Compound, Space group, System, Theory, Remark, Result
monoclinic HfO2, P21/c, "Mo on Hf's site, charge -3, spin 1/2, about C1 symmetry", DD-PBE0 on HSE06 geometries, this charge is never the stable one, net spin on all the Hf atoms -0.11 electrons; net spin on all the Mo atoms 0.98 electrons; net spin on all the O atoms 0.12 electrons
monoclinic ordered Hf₀.₅Zr₀.₅O₂, Pc, "pair made of a hafnium vacancy defect and an oxygen vacancy defect (v_Hf–v_O), polar orthorhombic phase, Hf and Zr in alternate (001) planes, charge -3, spin 1/2, on the O site with 2 Hf and 1 Zr at a mean 2.11 Å, about C1 symmetry", DD-PBE0 on HSE06 geometries, -, net spin on all the Hf atoms 0.21 electrons; net spin on all the O atoms 0.34 electrons; net spin on all the Zr atoms 0.44 electrons